We ran RPBE//r2SCAN+rVV10 on a neutral Bi atom on P's site in GaP(001) 2×2 surface under H coverage (one hydrogen bonded to each dimer, in-plane cell area 1.18 nm²) (remark: r2SCAN+rVV10 missed its lab check; includes a rearrangement of the surface) and found that its segregation energy from the ninth atomic layer to the top atomic layer (a covered site) (negative if favourable) is -0.51 eV.